Crystal; Symmetry; System; Method; Remark; Result
NbMoB2; Amm2; tantalum on the niobium site (TaNb), 1 out of 7; MACE-MPA-0 (machine-learned potential); -; substitutional energy -0.05 eV
kesterite Cu2ZnSnSe4; I-4; Cr substituting for Sn, 12.5% Cr; DFT-LDA; doubtful: the run may have ended in a false, metastable or unconverged electronic or spin state; "net μ_spin per cell 0.000 μ_B; highest spin magnetic moment among all atomic sites 0.000 μ_B"